Computed values

When Ge2Li2NbOs2V [P-4m2] is calculated with r²SCAN, the density of states effective mass for electrons is 0.65 m_0, the effective density of states in the conduction band at 300 K is 1.3e+19 cm^-3, the splitting between the lowest and second-lowest conduction bands is 0.08 eV, the hole effective mass is 0.49 m_0, the DOS effective mass m*_DOS (holes) is 0.76 m_0 and the effective density of states for holes at T = 300 K is 1.7e+19 cm^-3.
When Cd7Te8Zn [F-43m] is calculated with r²SCAN+rVV10, the density of states effective mass for electrons is 0.098 m_0, the effective density of states in the conduction band at 300 K is 7.7e+17 cm^-3, the splitting between the lowest and second-lowest conduction bands is 0.84 eV, the hole effective mass is 0.59 m_0, the DOS effective mass m*_DOS (holes) is 1.8 m_0 and the effective density of states for holes at T = 300 K is 5.9e+19 cm^-3.
When C6H7CdI2NO [P-1] is calculated with r²SCAN+rVV10, the density of states effective mass for electrons is 4.6 m_0, the effective density of states in the conduction band at 300 K is 2.4e+20 cm^-3, the splitting between the lowest and second-lowest conduction bands is 0.14 eV, the hole effective mass is 2.1 m_0, the DOS effective mass m*_DOS (holes) is 4.5 m_0 and the effective density of states for holes at T = 300 K is 2.4e+20 cm^-3.
When AgCl6SrY [P-31c] is calculated with r²SCAN+rVV10, the density of states effective mass for electrons is 5.4 m_0, the effective density of states in the conduction band at 300 K is 3.1e+20 cm^-3, the splitting between the lowest and second-lowest conduction bands is 0.00 eV, the hole effective mass is 21 m_0, the DOS effective mass m*_DOS (holes) is 14 m_0 and the effective density of states for holes at T = 300 K is 1.4e+21 cm^-3.
When HfO9V3 [Cc] is calculated with r²SCAN+U, the density of states effective mass for electrons is 0.82 m_0, the effective density of states in the conduction band at 300 K is 1.9e+19 cm^-3, the energy distance to the next-lowest conduction band with the same spin orientation is 0.40 eV, the exchange splitting between the conduction band minima of the two spin channels is 0.29 eV, the hole effective mass is 8.6 m_0 and the DOS effective mass m*_DOS (holes) is 5.8 m_0.
We ran r²SCAN on Na2SnO3 [C2/c] and found that its density of states effective mass for electrons is 0.35 m_0, its effective density of states in the conduction band at 300 K is 5.2e+18 cm^-3, its splitting between the lowest and second-lowest conduction bands is 1.20 eV, its hole effective mass is 14 m_0, its DOS effective mass m*_DOS (holes) is 26 m_0 and its effective density of states for holes at T = 300 K is 3.3e+21 cm^-3.
We ran r²SCAN+rVV10 on C16H18ClNO [P-1] and found that its density of states effective mass for electrons is 10 m_0, its effective density of states in the conduction band at 300 K is 8.4e+20 cm^-3, its splitting between the lowest and second-lowest conduction bands is 0.19 eV, its hole effective mass is 16 m_0, its DOS effective mass m*_DOS (holes) is 12 m_0 and its effective density of states for holes at T = 300 K is 1e+21 cm^-3.
We ran r²SCAN+rVV10 on S4Sr2U [Pbam] and found that its density of states effective mass for electrons is 3.8 m_0, its effective density of states in the conduction band at 300 K is 1.8e+20 cm^-3, its energy distance to the next-lowest conduction band with the same spin orientation is 0.00 eV, its exchange splitting between the conduction band minima of the two spin channels is 0.91 eV, its hole effective mass is 3.3 m_0 and its DOS effective mass m*_DOS (holes) is 4.8 m_0.
When Cl8KMg2Rb3 [P-3m1] is calculated with r²SCAN+rVV10, the density of states effective mass for electrons is 0.45 m_0, the effective density of states in the conduction band at 300 K is 7.6e+18 cm^-3, the splitting between the lowest and second-lowest conduction bands is 1.79 eV, the hole effective mass is 30 m_0, the DOS effective mass m*_DOS (holes) is 20 m_0 and the effective density of states for holes at T = 300 K is 2.3e+21 cm^-3.
When B6Sb [R-3m] is calculated with r²SCAN, the density of states effective mass for electrons is 0.23 m_0, the effective density of states in the conduction band at 300 K is 2.8e+18 cm^-3, the splitting between the lowest and second-lowest conduction bands is 1.12 eV, the hole effective mass is 0.56 m_0, the DOS effective mass m*_DOS (holes) is 2.4 m_0 and the effective density of states for holes at T = 300 K is 9.4e+19 cm^-3.
When Br8Cs2Sr3 [C2/m] is calculated with r²SCAN+rVV10, the density of states effective mass for electrons is 0.42 m_0, the effective density of states in the conduction band at 300 K is 6.8e+18 cm^-3, the splitting between the lowest and second-lowest conduction bands is 0.83 eV, the hole effective mass is 8.4 m_0, the DOS effective mass m*_DOS (holes) is 8.9 m_0 and the effective density of states for holes at T = 300 K is 6.6e+20 cm^-3.
We ran r²SCAN on Au3F12La [R-3c] and found that its density of states effective mass for electrons is 16 m_0, its effective density of states in the conduction band at 300 K is 1.6e+21 cm^-3, its splitting between the lowest and second-lowest conduction bands is 0.00 eV, its hole effective mass is 14 m_0, its DOS effective mass m*_DOS (holes) is 14 m_0 and its effective density of states for holes at T = 300 K is 1.3e+21 cm^-3.